Formula  Symmetry  System  Method  Remark  A_iso(¹⁷⁷Hf) [MHz]  b(¹⁷⁷Hf) in A∥ = a + 2b [MHz]
monoclinic hafnium(IV) oxide  P2₁/c  La_Hf–Hᵢ center, charge +1, spin 1/2, about C1 symmetry, nucleus: Hf with 7 O at 2.02 to 2.28 Å, 3.91 Å from the atom with the most spin  r²SCAN on HSE06 geometries  the isotropic part lacks core polarization  2.08  3.33